Simulation summary

CdHgS2 (P3m1, #156), 4:4 superlattice by DFT (r2SCAN) → orientation-averaged phonon thermal conductivity at 300 K 1.508 W/(m·K), κ_L perpendicular to c at 300 K 1.816 W/(m·K), mean phonon thermal conductivity κ_ph at 300 K, excluding phonon-isotope scattering 1.538 W/(m·K)
MoIrGeSi (Cmmm) by DFT (r2SCAN) → theoretical density 11.58 g/cm3, ⟨d_NN⟩ 2.600 Å, unit-cell parameter a 6.029 Å, lattice parameter b 12.31 Å, c-axis lattice parameter 3.004 Å, mean Mo-site bond distance (CN = 13) 2.760 Å
Ti4Bi2Sb5As (Amm2), -1.2% biaxial strain in the (010) plane by DFT (PBEsol) → volume 20.7 Å^3/atom
TaRuC (P-62m) by MS0 → heat of formation 0.17 eV atom⁻¹